At the MACE-MPA-0 (machine-learned potential) level, Pb3SnTe4 (Cmmm) shows a volume of 35 A^3/atom. At the PET-OMat-S+D3(BJ) (machine-learned potential) level, Cu2SiSe3 (Cc) shows an E_form of -0.2 eV/atom. According to DFT-PBEsol, ordered Mg3Si0.5Ge1.5 (Cm) has an E_form of -0.1 eV/atom. According to hybrid DFT (HSE06), ordered MgMnS1.5Se0.5 (Cm) (+2% uniaxial strain along [001]) has a computed electronic band gap of 3.0 eV. According to r2SCAN+rVV10, C12H28NiP2Se4 (P21/c) (at 4.5 GPa) (remark: doubtful) has a CBM effective mass of 2.23 m₀. According to LAK, Fe3Pd5 (Cmmm) (spins ferromagnetic) has a near-Fermi-level density of states (DOS, window half-width ≈ 0.4 eV) of 0.647 states/eV per atom, a near-EF spin polarization of -64.76 % and a largest atomic spin magnetic moment of 3.446 μ_B. At the GLLB-SC level, SbS2 (C2/m) (+3% biaxial strain in the (001) plane) shows a CBM effective mass of 0.83 m₀. According to rVV10, Sn4H8N2S2 (C2/c) has an E_form of 0.2 eV/atom. According to PET-OMat-S (machine-learned potential), BaTa2S6 (C2/m) (-1% biaxial strain in the (100) plane) has an E_strained − E_unstrained of 1.367 meV per atom and a mean in-plane stress (negative in compression) of -0.785 GPa. At the DFT (LDA) level, Ga4AlN2As3 (R3m) (at 10 GPa) shows a near-Fermi-level density of states (DOS, window half-width ≈ 0.2 eV) of 0.076 states/eV per atom. According to SevenNet-l3i5 (machine-learned potential), AgFe2SbTe4 (Fmm2) (remark: not the ground state; doubtful: it relaxed to a cell whose proportions differ from the given one's by over 8%) has a volume of 28 A^3/atom. According to r2SCAN+D4, C6H2B2Cl2S4 (P-1) has a computed electronic band gap of 3.3 eV.